{"formula": "monoclinic HfO2", "sg": "P21/c", "case": "Sc on Hf's site next to Y on Hf's site, charge -1, spin 1/2, about C1 symmetry, nucleus: Hf with 7 O at 2.03 to 2.22 Å, 2.22 Å from the atom with the most spin", "xc": "PBEsol on HSE06 geometries", "remark": "this charge is never the stable one; the isotropic part lacks core polarization", "isotropic ¹⁷⁷Hf hyperfine coupling a [MHz]": -11.0, "axial ¹⁷⁷Hf hyperfine coupling b (A∥ = a + 2b) [MHz]": -0.36}